Calculated properties

The (0001) facet of hafnium carbide in P63/mmc (7.0 Å slab) was studied in WC, where its ionization potential equals 4.07 eV. Within DFT-HSE06, a two-dimensional (2D) nanosheet of ordered AlTe0.5Se0.5 (remark: doubtful) is found to have an ionization potential of 5.80 eV. Within PBEsol+D3(BJ), a two-dimensional (2D) nanosheet of magnesium alanate in P-3m1 (layer number N = 1) is found to have an ionization potential of 7.74 eV. The (11-20) facet of ordered Mg0.5Zn0.5Se in P3m1 (4.1 Å slab) was studied in PBE0@PBE, where its ionization potential equals 7.33 eV. Within DFT-PBE, the (11-20) facet of InGaAlAs3 in P3m1 (4.1 Å slab) is found to have an ionization potential of 5.23 eV. Within RPBE, the (11-20) facet of ordered Hg0.4Mg0.6S0.8Se0.2 in R3m (8.2 Å slab) is found to have an ionization potential of 5.60 eV. Within PBE+D3(BJ), a two-dimensional (2D) nanosheet of delta-gallium selenide (layer count 3) is found to have an ionization potential of 5.32 eV. In the lab, GaSe (phase not stated) shows an ionisation energy of 5.4 eV. Within PBE0, the (11-20) facet of InGa2PAs2 in P3m1 (4.1 Å slab) is found to have an ionization potential of 6.09 eV. Within SCAN, a sheet of MoSSe in P-3m1 (1 layer) (remark: doubtful) is found to have an ionization potential of 5.45 eV. A two-dimensional (2D) nanosheet of MoSeTe in P-3m1 (layer count 2) was studied in PBE+D3(BJ), where its ionization potential equals 5.38 eV. Within DFT-PBEsol, the (001) surface of KSbS2 in C2/c (11.9 Å film) is found to have an ionization potential of 4.70 eV. Within PBE+D3(BJ), a sheet of HfSSe in P3m1 (3 layers) is found to have an ionization potential of 5.70 eV.